First-principles data

NbP in I41md, free-standing 1.09 nm thick (112) film, 10 atomic layers, unlike faces with the top one Nb-terminated by PBEsol on rescaled r2SCAN geometries (remark: this method missed its lab check on elements' work functions) -> average work function of the top and bottom surfaces 4.14 eV